At the r2SCAN meta-GGA level, Zr substituting for V (next to 8 Ni and 4 V) in V3Ni5 [Pbam] (1 in 12) shows a density of states within about 0.4 eV of the Fermi level of 1.018 states/eV per atom. According to DFT (PBEsol), ZrTi2NiSi4 [Pm, #6] has a density of states within about 0.4 eV of the Fermi level of 0.588 states/eV per atom. According to HSE12, a neutral Ta vacancy (V_Ta) in TaWRu6 [P4/mmm, #123] (32-atom host supercell) has a density of states within about 0.4 eV of the Fermi level of 0.807 states/eV per atom. According to LDA (VWN), CaMgCu [P4/nmm, #129] has a density of states within about 0.4 eV of the Fermi level of 0.588 states/eV per atom. At the r2SCAN meta-GGA level, Li substituting for Mn in MnAl12 [Im-3] (1 in 4) shows a density of states within about 0.4 eV of the Fermi level of 0.332 states/eV per atom. According to revTPSS, Zr on the Sc site (Zr_Sc) in ScPdNi4 [F-43m, #216] (1/4 substitution) has a density of states within about 0.4 eV of the Fermi level of 1.209 states/eV per atom. According to DFT-LDA, La4NiPdN4 [Cmmm, #65] has a density of states within about 0.4 eV of the Fermi level of 0.352 states/eV per atom. According to rev-vdW-DF2, Nb3Pd2Al3 [P-62m, #189] has a density of states within about 0.4 eV of the Fermi level of 0.618 states/eV per atom. At the r2SCAN+SOC level, Sb on the Al site (Sb_Al) (6-fold site) in δ-Al3Ni2 (1/18 substitution) shows a density of states within about 0.4 eV of the Fermi level of 0.246 states/eV per atom. At the WC level, Mo on the Cr site (Mo_Cr) (4-fold site) in MgCr5Se8 [I-4m2, #119] (1/10 substitution) (remark: doubtful: the average over energy may be far from the value at the Fermi level itself, and can even change the other way) shows a density of states within about 0.4 eV of the Fermi level of 0.340 states/eV per atom and a spin polarisation near the Fermi level of 70.13 %. According to r2SCAN meta-GGA, Zr3Ni4Si4 [Immm, #71] has a density of states within about 0.4 eV of the Fermi level of 0.381 states/eV per atom. According to r2SCAN meta-GGA, FePt5 [C2/m] has a density of states within about 0.4 eV of the Fermi level of 0.867 states/eV per atom and a largest spin moment on one atom of 3.503 μB.